{"compound": "Cd2HgSeTe2", "space_group": "No. 119", "method": "GGA-PBEsol", "bulk modulus K [GPa]": 45}
{"compound": "HfPt2", "system": "(101)-cut slab, about 13 Å thick ({301} on the underlying tetragonal axes), with Pd for the outermost Pt", "method": "optB88-vdW", "mean density of states in a window of roughly ±0.2 eV centred on E_F [states/eV per atom]": 0.419}